Calculated properties

Formula; System; Theory; Remark; Thermodynamically stable charge state for all Fermi levels in the gap of bixbyite In₂O₃ [e]
H interstitial near the amorphous Al₂O₃/bixbyite In₂O₃(001) interface; 2.1 Å on the In₂O₃ (bixbyite) side of interface 1, bonded to 1 oxygen at charge +1 but to 1 indium at charge -1; DFT-HSE06; "one site in one model; shallow levels aren't counted; its depth differs with its charge"; 1